Simulation summary

1. monoclinic Co1 Ni6 Ru1 Si8 in Pm, No. 6, substitutional aluminum impurity at the silicon site (AlSi) (site 7 of 8), substituted fraction x = 1/16: PET-OMat-S (machine-learned potential) substitution energy 0.15 eV
2. hexagonal Bi1 N2 S1 Ti4 in P$\bar{6}$m2, No. 187, substitutional tin impurity at the titanium site (SnTi) (site 1 of 2), substituted fraction x = 1/16: r2SCAN-L (remark: doubtful: it includes the strain energy of another functional's geometry) substitution energy 5.88 eV
3. theta-alumina: HSE06 hybrid DFT calculated widest DOS gap near the Fermi level E$_{F}$ 6.594 eV, calculated HOMO-LUMO gap 6.594 eV; vs lab value: band gap 7.4 eV (θ)
4. hexagonal Fe1 Sb1 V1 in P6$_{3}$/mmc, No. 194: MACE-MPA-0 (machine-learned potential) formation energy per atom 0.08 eV atom⁻¹